DFT results

- Na₂Mg(CO₃)₂ [R-3]: the Bethe-Salpeter equation for an X-ray absorption spectrum (on r2SCAN's bands) cross-section at the first peak of the C K edge by the Bethe-Salpeter equation 8.90 Mb
- C₁₄Cl₂F₈ [P2₁/c]: the Bethe-Salpeter equation for an X-ray absorption spectrum (on r2SCAN's bands) (remark: at one of C's 7 sites) cross-section at the first peak of the C K edge by the Bethe-Salpeter equation 3.00 Mb